RS-DDH run on hafnium disulfide [C2/m] finished: theoretical band gap E_g = 1.88 eV [expt.: HfS2 (P-3m1): band gap = 1.96 eV (indirect)]
DFT-HSE06 run on Al5As4Sb [Imm2] finished: theoretical band gap E_g = 1.58 eV
DFT-r2SCAN run on MgCu2GeSe3Te [Cm], using the MgCu2SiSe3Te cell parameters (remark: without LO-TO splitting) finished: highest Γ-point phonon frequency = 295 cm⁻¹
PET-OMAD-S (machine-learned potential) run on In4Ga3Sb7 [R3m] finished: lowest zone-center optical phonon frequency (negative if imaginary) = 21.76 cm⁻¹, average lattice thermal conductivity at 300 K = 7.383 W/(m·K), in-plane (⊥ c) lattice thermal conductivity at 300 K = 7.969 W/(m·K), c-axis lattice thermal conductivity at 300 K = 6.211 W/(m·K), direction-averaged lattice contribution to the thermal conductivity at 300 K with every element isotopically pure = 7.435 W/(m·K)
DFT-r2SCAN run on Be2SnGeBi2As2 [C2] finished: mass density = 6.434 g/cc, mean nearest-neighbor separation = 2.424 Å, lattice parameter a = 8.230 Å, b = 11.84 Å, c-axis length = 5.803 Å, conventional-cell β = 134.8 °
DFT-r2SCAN run on Hg2Zn4S3Te3 [P3m1] finished: theoretical band gap E_g = 0.00 eV
DFT-HSE06 run on AgCd2InS4 [I-42m] finished: theoretical smallest valence-to-conduction band gap at the same k-point = 1.760 eV
DFT-HSE06 run on B2 nickel monoaluminide [Pm-3m], +2% [110] uniaxial strain, lateral dimensions fixed finished: DOS within ~0.2 eV of E_F = 0.304 states/eV per atom, ⟨v_F⟩ = 9.563 10⁵ m/s, elastic strain energy = 4.274 meV atom⁻¹, uniaxial normal stress (compression negative) = 5.703 GPa